Calculated properties

With DFT (LDA), we obtain for BaCaRu2O6 [P4/mmm, No. 123] (at 10 GPa) (remark: doubtful: the run may have ended in a false, metastable or unconverged electronic or spin state) a D(E) averaged from about 0.2 eV below to about 0.2 eV above E_F of 0.973 states/eV per atom, a spin polarization ratio near the Fermi energy of 4.27 % and a largest atomic spin magnetic moment of 0.233 μB.
Calculations on AlMoN2 [P-3m1, No. 164] (at 6 GPa) with DFT-PBEsol yield a D(E) averaged from about 0.2 eV below to about 0.2 eV above E_F of 0.270 states/eV per atom and a ⟨v_F⟩ of 6.673 10⁵ m/s.
With DFT-PBEsol, we obtain for PdAu2In3 [P3m1, No. 156] a D(E) averaged from about 0.2 eV below to about 0.2 eV above E_F of 0.315 states/eV per atom.
Calculations on AgIn2 [Fm-3m, No. 225] with DFT (r2SCAN) yield a D(E) averaged from about 0.2 eV below to about 0.2 eV above E_F of 0.349 states/eV per atom and a ⟨v_F⟩ of 13.03 10⁵ m/s.